DFT results

| crystal | case | functional | remark | result |
|---|---|---|---|---|
| O(2×2)/Ru(0001) surface with hcp-site O at 1/4 ML coverage | surface Ru atom (bonded to 9 Ru, and to 2 C of the adsorbate; 1.2 Å below the adsorbate-free surface's top heavy atom) beside the adsorbed product of the step RuCp2 → C10H9Ru* + H* (RuCp2 dissociates at a C-H bond of a ring), 0.99 nm⁻² coverage | PBEsol ΔSCF on r2SCAN+rVV10 geometries | its lab check passed, but had no case like this; the product may have lower forms | Ru 3d5/2 binding energy (referenced to the Fermi level, calibrated to one measured line) 279.63 eV; Ru 3d5/2 chemical shift referenced to the substrate's own Ru 3d5/2 line -0.36 eV |
| bare (110) face of RuAl | surface Ru atom (bonded to 6 Al and 4 Ru, and to As of the adsorbate; 0.1 Å above the adsorbate-free surface's top heavy atom) beside intact adsorbed AsH3, 1.00 nm⁻² coverage | PBEsol ΔSCF on r2SCAN+rVV10 geometries | its lab check passed, but had no case like this; its calibration, in a metal, may not carry over; at best metastable, as a reacted form is lower | Ru 3d5/2 binding energy (referenced to the Fermi level, calibrated to one measured line) 278.87 eV |